Computed values

cubic Y2O3 (Ia-3), N on O's site next to N on O's site, charge -1, spin 1/2, about C2 symmetry, nucleus: Y with 5 O at 2.24 to 2.37 Å and 1 N at 2.28 Å, 2.28 Å from the atom with the most spin, mean of 2 alike
functional: PBEsol on HSE06 geometries
remark: this charge is never the stable one; the isotropic part lacks core polarization
isotropic ⁸⁹Y hyperfine coupling a: 3.07 MHz
axial ⁸⁹Y hyperfine coupling b (A∥ = a + 2b): -0.34 MHz